r2SCAN meta-GGA predicts that tetratin triphosphide in #166 has a V/N of 23 Å³/atom.